First-principles data

Q: What does a collision-limit estimate on ωB97M(2)//PBE0-D3(BJ) give for the gas-phase reaction SnEt3 → SnEt2 + Et (remark: not checked against measurements)?
A: The log10 of an upper bound on the high-pressure rate constant in s⁻¹ (200 °C) is 2.2, the log10 of an upper bound on the high-pressure rate constant in s⁻¹ (300 °C) is 5.2 and the log10 of an upper bound on the high-pressure rate constant in s⁻¹ (400 °C) is 7.3.

Task: estimate the RPBE result for oxygen at the coincidence interface joining the (111) face of copper to the tantalum-terminated (0001) face of trigonal Ta$_2$N (one solute atom per 0.72 nm², matched at 13:9 surface cells, rotated by 13.9°, Ta2N strained by -1.2% and -1.2%) (remark: the same calculation in r2SCAN missed its lab check; an idealized interface, with no sites tried inside the Ta2N; the conductor would break within itself first).
Answer: Rice-Wang change in the work of separation per solute atom (negative if embrittling) (solute on the Cu fracture surface) 0.69 eV

Q: What does r2SCAN meta-GGA give for In2O3 (Ia-3) with Ga on 1.56% of the In sites (4.8×10²⁰ cm⁻³) (periodic array of neutral dopants, site beside 6 O, at the undoped r2SCAN lattice, site symmetry -3, no spin-orbit coupling) (remark: not checked against measurements; another form is close in energy, and other methods may prefer it)?
A: The number of free carriers per dopant in the host's bands is 0.00.

Q: What does ωB97M-V//ωB97X-D3(BJ) give for gaseous Zr(OMe)4(NH3) (name: amminetetramethoxozirconium)?
A: The change in the cation's energy on relaxing from the neutral's geometry is -1.16 eV.

Task: estimate the r2SCAN meta-GGA result for O interstitial in amorphous Ga$_2$O$_3$ (mean over sites) (remark: a learned potential made the glass; not checked against measurements, and a related check on crystals missed).
Answer: transition level above valence band (0/-2) 0.99 eV

Task: estimate the DD-PBE0 on HSE06 geometries result for a vacant Si site (Va$_\text{Si}$) in zircon-type hafnium silicate (charge 0, spin 1, about C1 symmetry, nucleus: O with 1 O at 1.21 Å and 2 Hf at 2.39 to 2.64 Å, 1.21 Å from the atom with the most spin) (remark: a lower, rearranged state exists; the state is in doubt).
Answer: isotropic ¹⁷O hyperfine coupling a -33.5 MHz, axial ¹⁷O hyperfine coupling b (A∥ = a + 2b) 35.7 MHz, quadrupole coupling eQVzz/h of ¹⁷O -10.6 MHz and net spin on the atom (in its Voronoi cell) 0.768 electrons

Q: What does r²SCAN ΔSCF on r²SCAN+rVV10 geometries give for a C atom (in CHO2; bonded to H and 2 O) of reacted HCOOH (split into CHO2 (on In and Zn) and H (on O)) on bare amorphous InGaZnO4 (coverage 0.86 per nm²) (remark: its lab check passed, but had no case like this; one small patch, and a learned potential made the glass; other products may be lower; less sure, as electrons probably drifted into a level that the hole pulls down)?
A: The core-level C 1s binding energy (from the vacuum level of the adsorbate-free surface, calibrated to one measured line) is 294.69 eV.

Task: estimate the HSE06//r²SCAN+rVV10 result for HCl-covered InP(110) (8.2 HCl/nm², initially bare) (1.47 nm² cell) (remark: a rebuilt layer, which a real surface needn't reach; r2SCAN+rVV10 missed its lab check on level shifts).
Answer: shift of the vacuum level from the unmodified surface (against the potential deep in the slab) 0.88 eV

Q: What does DD-r²SCAN give for Ti on the Si site (Ti$_\text{Si}$) in β-silicon nitride (in its lowest form at each charge) (remark: not checked against measurements)?
A: The relaxation volume (charge -2, Fermi level at the valence band top) is 12.1 Å³ and the relaxation volume (charge -2, Fermi level at the conduction band bottom) is 7.5 Å³.

Task: estimate the DFT (PBEsol) result for the Σ43 (335)[1-10] symmetric tilt grain boundary in diamond-cubic Si (remark: from thin grains and few k-points, so it can be tenths of an eV off; may depend on the cell's size).
Answer: highest occupied level relative to the bulk valence band maximum -0.13 eV and lowest empty level relative to the bulk conduction band minimum 0.11 eV

Q: What does optB88-vdW//r²SCAN+rVV10 give for the reaction Hf(MeCp)2Me(OMe) → Hf(MeCp)2(OMe)* + Me* (Hf(MeCp)2Me(OMe) = methoxo(methyl)bis(methylcyclopentadienyl)hafnium) on bare molybdenum(110) (1.12 nm² cell) (remark: r2SCAN+rVV10 missed its lab check on barriers)?
A: The transition-state energy (relative to the separated reactants) is -1.42 eV.

Q: What does transition-state theory on rev-vdW-DF2//r²SCAN+rVV10 give for diethyl sulfide adsorbed on amorphous HfO2 with 6.7 OH per nm² (1.19 nm² cell, gas at 10 Pa) (remark: not checked against measurements; one patch of a glass that a learned potential made)?
A: The log10 of the equilibrium fractional coverage by the intact molecule, ignoring reactions (250 °C) is -3.6.

Q: What does ωB97M-V//ωB97X-D3(BJ) give for the gas-phase dissociation CH2Ph → Ph + CH2 (parent molecule: benzyl radical) (remark: not checked against measurements)?
A: The bond dissociation energy at 0 K is 5.30 eV.

Task: estimate the HSE06 on r²SCAN+rVV10 geometries result for a 5-layer stack of BN in Ab Bc Ab Bc Ab stacking (sites lettered from the bottom, anions in capitals) (remark: not checked against measurements).
Answer: theoretical band gap 5.66 eV

Q: What does LAK on r²SCAN geometries give for a Ga atom (bonded to 4 O at 1.81 to 1.86 Å) (the higher in coupling of 2 such) in amorphous indium gallium oxide with an atomic In:Ga ratio of 1:1 (defect-free, quenched sample 2) (remark: such values missed their lab check; a learned potential made the glass)?
A: The quadrupole coupling C_Q of ⁷¹Ga is 11.1 MHz.

Q: What does HISS give for a single F-for-O substitution in an amorphous oxide with cation composition In:Ga:Zn = 10:1:1 (at an O site originally bonded to In at 2.01 Å, In at 2.12 Å, In at 2.14 Å) (remark: a learned potential made the glass; not checked against measurements; one site in one model)?
A: The reaction energy of filling the O vacancy (negative if favourable) (from ½F2, charge 0 when empty and +1 when filled, Fermi level at the conduction band minimum) is -4.08 eV and the reaction energy of filling the O vacancy (negative if favourable) (from ½F2, charge +2 when empty and +1 when filled, Fermi level at the conduction band minimum) is -5.11 eV.

Task: estimate the r²SCAN+rVV10 result for polar orthorhombic (Pca21) Hf$_{0.5}$Zr$_{0.5}$O$_2$ with Ca on 3.12% of the cation sites and compensating vacancies on 1.56% of the O sites (stress-free, one quasi-random Zr16Hf15CaO63 cell, single domain, axis 1 the long one and 3 along the polarization as counted from fluorite) (remark: not checked against measurements).
Answer: elastic constant C44 88 GPa, elastic constant C55 85 GPa and elastic constant C66 120 GPa

Q: What does r²SCAN on r²SCAN+rVV10 geometries give for intact adsorbed HfCp(NMe2)3 on clean (111) surface of rhodium (coverage 1.01 per nm²)?
A: The work function with the adsorbate is 3.22 eV.

Q: What does binary-encounter-Bethe (BEB) theory on Hartree-Fock orbitals with an ωB97M-V threshold give for gaseous Y(EtCp)2 (name: bis(ethylcyclopentadienyl)yttrium) (remark: not checked against measurements; Hartree-Fock's electronic state may differ from DFT's)?
A: The total electron-impact ionization cross section at 8 eV is 2.54 Å², the total electron-impact ionization cross section at 10 eV is 4.29 Å², the total electron-impact ionization cross section at 12 eV is 6.37 Å², the total electron-impact ionization cross section at 15 eV is 9.49 Å², the total electron-impact ionization cross section at 20 eV is 16.5 Å² and the total electron-impact ionization cross section at 30 eV is 26.9 Å².

Task: estimate the rev-vdW-DF2//PBE0-D3(BJ) result for the gas-phase reaction Ti(N(CH3)2)2Cl2 → Ti(CH3NCH2)Cl2 + HN(CH3)2 (remark: not checked against measurements).
Answer: reaction enthalpy at 298 K 219.3 kJ/mol

Q: What does PBE0-D3(BJ) give for gaseous [Ba(OEt)2]2?
A: The shortest Ba-O distance (centre to ligand) is 2.296 Å, the longest Ba-O distance (centre to ligand) is 2.808 Å, the intrinsic atomic orbital charge on the central Ba is 1.91 e, the Bader charge on the central Ba is 1.62 e and the distance between the two central atoms is 3.525 Å.

Task: estimate the r2SCAN meta-GGA result for interstitial B in RuAl [Pm-3m] (under 1 bar each of B2H6 and H2, if no compound forms) (remark: not checked against measurements).
Answer: log10 of the solubility in B atoms per host atom (100 °C) -5.6

Q: What does DFT (PBEsol) give for the edge dislocation with Burgers vector along ⟨100⟩ in W (tungsten) [Im-3m, no. 229] (Burgers vector ⟨100⟩, line along ⟨011⟩, glide plane (011), dipole array with cores 20 Å apart) (remark: not checked against measurements)?
A: The core energy (core radius b) is 0.968 eV/Å, the line energy (core and elastic parts) is 3.017 eV/Å, the prelogarithmic elastic factor is 1.102 eV/Å and the excess volume per unit length is 4.6 Å³/Å.

Q: What does r2SCAN meta-GGA give for an asymmetric 61° grain boundary in hexagonal close-packed ruthenium with boundary planes (1 -1 0 1)/(8 -3 -5 -7)?
A: The radius of the largest interstitial hole, to the nearest nucleus is 2.19 Å.